DFT results

Compound, Case, Functional, Remark, Result
bare (110) face of tungsten, "reaction Ru(tmm)(CO)3 → Ru(tmm)(CO)3* (between the inhibitors; Ru(tmm)(CO)3 = tricarbonyl(trimethylenemethane)ruthenium) at a full inhibitor layer of (dimethylamino)trimethylsilane (bound by SiMe3(NMe2) → SiC5H14N* + ½ H2; 2.0 per nm²), 1.48 nm² periodic slab model", rev-vdW-DF2//r²SCAN+rVV10, not checked against measurements, "reaction energy with the products still adsorbed, referenced to the separated reactants -1.88 eV"
elementary step Mo((CH₃)₃CNH₂)(NH)* → Mo(NH)* + (CH₃)₃CNH₂* over β-Mo₂N(001) with mixed Mo/N termination, -, RPBE//rev-vdW-DF2, this method puts whole depositions too far uphill; the program warned about an electronic state, "surface reaction energy ΔE, each adsorbate in its own cell 0.47 eV"